First-principles data

Ti₂Nb₂CN₃ [P4mm, no. 99], S_N (site 3 of 3), substitution level 1/12
functional: MACE-MPA-0 (machine-learned potential)
substitution energy: 2.17 eV